Formula	Case	Functional	Remark	Slab valence band maximum (VBM) including surface states, relative to vacuum, before reaction [eV]	Energy of the lowest unoccupied state of the initial slab, referenced to vacuum [eV]
amorphous SiO2 with an areal fluorine density of 4.1 atoms/nm²	etch step (*O)2SiF2 + CF3(g) → (*O)SiF2• + *OCF3 (CF3• breaking the Si-O back bond, from the O side), initial bond lengths of one Si at the site: Si–F 1.56, 1.58 Å and Si–O 1.60, 1.61 Å, 1.61 Å bond cleaved, 1.45 nm² cell	r2SCAN+rVV10	one edge is a state of the slab's back; one patch of a glass that a learned potential made; one site of one small amorphous model; the surface is metastable, as it has a lower form	-8.84	-2.35